First-principles data

Crystal	Space group	Case	Functional	Remark	Result
HgBi3	Pm-3m	-	DFT (LDA)	doubtful	mean magnitude of the group velocity on the Fermi surface 5.854 10⁵ m/s
Cd2ZnTe3	I-4m2	-	DFT-PBE	-	volume 34 Å3/atom
BaCaTi2O6	P4/mmm	-	DFT-PBEsol	-	volume 12 Å3/atom
SnSiGe2	P3m1	+3% biaxial strain in the (0001) plane	DFT (LDA)	-	N(E_F) 0.069 states/eV per atom; E_strain 19.59 meV atom⁻¹; half-trace of the in-plane stress tensor (compression negative) 4.163 GPa